Calculated properties

r2SCAN+rVV10 gives C20H22O6 (space group C2) a mean C Bader volume of 9.2 Å³, a mean H Bader volume of 5.8 Å³ and a mean O Bader volume of 14.4 Å³. r²SCAN predicts that Cr2MoV3 (space group P4/mmm, No. 123) has a mean V Bader volume of 11.3 Å³, a mean Mo Bader volume of 17.6 Å³ and a mean Cr Bader volume of 14.1 Å³. r²SCAN predicts that TaAgTeO6 (space group P-31c, No. 163) has a mean Ag Bader volume of 19.2 Å³, a mean Ta Bader volume of 9.3 Å³, a mean Te Bader volume of 8.7 Å³ and a mean O Bader volume of 14.4 Å³. r²SCAN predicts that CrZr6Te2 (space group P-62m, No. 189) has a mean Zr Bader volume of 18.7 Å³, a mean Cr Bader volume of 22.6 Å³ and a mean Te Bader volume of 30.6 Å³. r²SCAN gives Bi2VTi6 (space group P-62m, No. 189) a mean Ti Bader volume of 13.9 Å³, a mean V Bader volume of 22.6 Å³ and a mean Bi Bader volume of 31.9 Å³. r²SCAN gives Ag3Au4Ge (space group I4/mmm) a mean Ag Bader volume of 15.8 Å³, a mean Au Bader volume of 19.2 Å³ and a mean Ge Bader volume of 15.5 Å³. r²SCAN gives Mg2Co2Si (space group P4/mbm) a mean Mg Bader volume of 5.9 Å³, a mean Co Bader volume of 20.3 Å³ and a mean Si Bader volume of 18.9 Å³. r²SCAN gives Al23B50 (space group P-1, No. 2) a mean Al Bader volume of 4.1 Å³ and a mean B Bader volume of 10.6 Å³.